Computed values

- Ag2HgSnTe2S2 (space group C2), Gd on Hg's site: hybrid DFT (HSE06) (remark: 4f levels left out) charge-state transition level (+/0) referenced to the VBM 0.65 eV, charge-state transition level (+/0) under the CBM 0.00 eV
- β-SiB₃, H interstitial (Hᵢ): r2SCAN with HSE06 band edges (remark: further charges may be stable) charge-state transition level (+/−) referenced to the VBM 1.67 eV, charge-state transition level (+/−) under the CBM 0.51 eV
- xenotime YPO₄, O vacancy defect (VO): r2SCAN with HSE06 band edges (remark: further charges may be stable) charge-state transition level (2+/0) referenced to the VBM 2.81 eV, charge-state transition level (2+/0) under the CBM 5.01 eV, charge-state transition level (0/−) referenced to the VBM 6.86 eV, charge-state transition level (0/−) under the CBM 0.96 eV
- Cd₄MgTe₅ (space group R3m), interstitial Te (Teᵢ): r2SCAN+rVV10 with HSE06 band edges charge-state transition level (2+/+) referenced to the VBM 0.10 eV, charge-state transition level (2+/+) under the CBM 1.68 eV, charge-state transition level (+/0) referenced to the VBM 0.13 eV, charge-state transition level (+/0) under the CBM 1.66 eV